Cu4SiGeS4Te2 in Cm was studied in r2SCAN meta-GGA, where its formation energy equals -0.36 eV/atom.

Within PET-OMat-S (machine-learned potential), TiTaInC (titanium tantalum indium carbide) in P6₃mc, no. 186 is found to have a formation energy of -0.60 eV/atom.

Within r2SCAN meta-GGA, KRbNaInF6 in F-43m is found to have a formation energy of -3.00 eV/atom.

Within HSE06+D3(BJ), HfSn₃S₃Se₅ in P3m1, no. 156 is found to have a formation energy of -0.79 eV/atom.